Simulation summary

Task: estimate the DD-RSH-CAM result for Re_Hf in ferroelectric orthorhombic HfO2 (remark: spin-orbit coupling matters here, and is left out; less sure for a partly filled d or f shell).
Answer: (2+/3+) triple donor level above the valence band 1.98 eV, (2+/3+) triple donor level below the conduction band 5.13 eV, (+/2+) double donor level above the valence band 2.25 eV, (+/2+) double donor level below the conduction band 4.85 eV, (0/+) donor level above the valence band 3.45 eV and donor ionization energy (0/+) 3.66 eV

Task: estimate the r2SCAN + a Boltzmann size-effect model result for tetragonal Cu2Si2Sr (No. 139) (single-crystalline, (101) top surface, I ∥ [010], specularity parameter p = 0 at all surfaces) (remark: not checked against measurements; its bulk resistivity comes from a calculation that missed its lab check).
Answer: resistivity at 295 K for a film thickness of 5 nm 26.3 μΩ·cm, resistivity at 295 K for a film thickness of 10 nm 19.0 μΩ·cm and resistivity at 295 K for a film thickness of 20 nm 15.1 μΩ·cm

Task: estimate the DFT-HSE06 result for W_i in 4H-CSi (spin state with total moment 1 μB for defect charge +3 and 0 μB for defect charge +2) (remark: such values missed their lab check).
Answer: E(q = +3, Req of q = +2) − E(q = +3, Req of q = +3) 0.38 eV, Huang–Rhys factor S for relaxation in charge state +3 from the geometry of charge state +2 11, ħω_eff, charge state q = +3, along the +3/+2 configuration coordinate 29 meV, E(q = +2, Req of q = +3) − E(q = +2, Req of q = +2) 0.42 eV, Huang–Rhys factor S for relaxation in charge state +2 from the geometry of charge state +3 11 and ħω_eff, charge state q = +2, along the +3/+2 configuration coordinate 30 meV

Q: What does ωB97M-V/SMD//B3LYP-D4 give for the third intermediate in the aqueous cleavage of the Si-N bond of SiF3-N(SiH3)2 (a cluster model of silicon nitride) by acid hydrolysis with H3O⁺ (3 further explicit waters, etchant at 1 mol/L, associative path; at this point: adduct)?
A: The Si–N(leaving group) Wiberg bond index is 0.45, the IAO-derived charge of the silicon center is 2.01 e, the intrinsic atomic orbital (IAO) charge of the departing nitrogen is -1.10 e and the Wiberg bond index of the newly formed Si–O bond is 0.70.

Q: What does r2SCAN with semicore states give for a Ga atom (bonded to 4 O at 1.82 to 1.86 Å) (the higher in coupling of 2 such) in amorphous mixed oxide of indium, gallium and zinc in the atomic proportions 1:3:2 (non-defective cell, melt-quench realization 2) (remark: such values missed their lab check; a learned potential made the glass; the sign means little, as η is near 1)?
A: The ⁷¹Ga quadrupolar coupling constant C_Q is 14.6 MHz.

Task: estimate the transition-state theory on optB88-vdW//r2SCAN+rVV10 result for the reaction [C5H13O2Si]* + HfCl4 → Cl* + [C5H13O2Si]HfCl3* at a full inhibitor layer of trimethoxy(propyl)silane (bound by Si(nPr)(OMe)3 + H* → SiC5H13O2* + CH4O; 2.3 per nm²) on hydroxylated monoclinic ZrO2(-111), with 4.5 bridging OH per nm² (1.33 nm² cell, gas at 10 Pa) (remark: not checked against measurements; from a constrained structure, not a true saddle; in the adsorbed product the ligand only bridges to the surface; other bonds change too; the constraint may raise the top; the product can fall back, so it assumes a further step that takes 1 s; with estimated vibrations).
Answer: log10(r_net / s⁻¹) per site at 150 °C, competing reactions neglected -11.1, log10(r_net / s⁻¹) per site at 250 °C, competing reactions neglected -11.0 and log10(r_net / s⁻¹) per site at 350 °C, competing reactions neglected -11.5

Task: estimate the r2SCAN+rVV10 result for a hexagonal wurtzite AlN(0001) slab between the N-terminated (111) surfaces of two HfN electrodes shorted together (8 cation layers thick, HfN (NaCl structure) strained to the film's in-plane lattice, single-domain state, abrupt interfaces, layer 1 on the negative bound-charge side) (remark: not checked against measurements).
Answer: layer-projected DOS at the Fermi energy, cation layer 1 0.0028 per eV per cation, layer-projected DOS at the Fermi energy, cation layer 2 0.00056 per eV per cation, layer-projected DOS at the Fermi energy, cation layer 3 6.4e-05 per eV per cation, layer-projected DOS at the Fermi energy, cation layer 4 8.1e-06 per eV per cation, layer-projected DOS at the Fermi energy, cation layer 5 5.4e-06 per eV per cation and layer-projected DOS at the Fermi energy, cation layer 6 3.1e-05 per eV per cation

Task: estimate the DFT-PBEsol result for a-ScAl (formed by rapid cooling of the melt) (remark: not fully relaxed; a learned potential made the glass).
Answer: typical nearest-neighbor distance rNN among Al atoms 2.65 Å, typical separation between each Al atom and its closest Sc atom 2.82 Å and typical nearest-neighbor distance rNN among Sc atoms 3.08 Å

Q: What does scalar-relativistic LDA give for the isolated neutral Ti–Nb diatomic system (lowest potential curve found, separated-atom asymptote set to zero) (remark: not checked against measurements)?
A: The interaction energy at a separation of 1.2 Å is 34.67 eV, the interaction energy at a separation of 1.3 Å is 18.07 eV, the interaction energy at a separation of 1.4 Å is 7.726 eV, the interaction energy at a separation of 1.5 Å is 1.512 eV, the interaction energy at a separation of 1.6 Å is -2.090 eV and the interaction energy at a separation of 1.8 Å is -5.128 eV.

Task: estimate the LAK ΔSCF on r2SCAN geometries result for a Zn atom (with a share of the trapped electrons; neighbours O at 1.87, 2.19 and 2.22 Å; nearest metal In at 2.46 Å; 2.41 Å from the defect) at an O vacancy holding one H (charge -1; as H on metal; the missing O was bonded to 1 In, 1 Ga and 2 Zn; nearest metals In at 1.9 Å, Ga at 1.9 Å, Zn at 2.4 Å, Zn at 2.4 Å and Zn at 3.4 Å) in amorphous In-Ga-Zn oxide (In:Ga:Zn = 2:1:3) (remark: not checked against measurements; a learned potential made the glass; it may ionize in a larger cell; metals trap two of the electrons, and in HSE06 such forms are almost never as stable as charge +1; without the cell's charged background, about 0.2 eV higher per unit of positive charge).
Answer: zinc 2p core-level binding energy minus its mean value in the film without defects 0.51 eV

Task: estimate the PBE0-D3(BJ) on r2SCAN+rVV10 geometries result for the reaction Al-O + H2O → Al-OH + H-O of one molecule with one Al-O bond in a-HfAl2O5 (breaking one 1.73 Å bond picked so that both TS and product lie low in energy, where the target Al has 4 bonds to O and the outgoing O has 3 to Al, the breaking one meeting the others at 116° and 125°) (remark: the same calculation in r2SCAN+rVV10 missed its lab check on reaction energies; a learned potential made the glass; other bonds change too; the search is unsure in glasses with a metal; the molecule falls apart with next to no barrier; the attacked bond doesn't fully break).
Answer: reaction energy ΔE referenced to the isolated molecule and the bare glass, negative if favorable -0.87 eV

Task: estimate the RPBE ΔSCF on r2SCAN+rVV10 geometries result for an N atom (bonded to 2 C and Hf, and to Mo of the surface; one of 2 alike) of intact adsorbed HfCp(NMe2)3 on Mo(110)-(2×1) with 0.5 ML of O in threefold hollow sites (0.89 nm⁻² coverage) (remark: not checked against measurements; at best metastable, as a reacted form is lower).
Answer: shift in nitrogen 1s binding energy from that of nitrogen bonded to 2 C and Hf in cyclopentadienyltris(dimethylamido)hafnium vapour, on adding the work function of the surface without the adsorbate 0.13 eV